Calculated properties

KMo3Se3 [P6_3/m, #176], free holes by HSE06+SOC → S at carrier concentration 1e+18 cm⁻³ and T = 600 K -3 μV K⁻¹, S at carrier concentration 1e+19 cm⁻³ and T = 600 K -1 μV K⁻¹, S at carrier concentration 1e+20 cm⁻³ and T = 600 K 3 μV K⁻¹